Computed values

## MgTeO4 in P2_1/c
r²SCAN results
root mean square displacement (RMSD) of O along the crystallographic a axis at 298 K: 0.073 angstrom
u_rms(O) along b at 298 K: 0.079 angstrom
root mean square atomic displacement (O, ∥ c, 298 K): 0.074 angstrom